Simulation summary

Calculations on a freestanding MoS₂ monolayer with adsorbed W(CO)₆ (coverage 0.72 per nm², intact) with r2SCAN+rVV10 yield a nearest nonbonded approach of adsorbate O to surface S of 3.39 Å.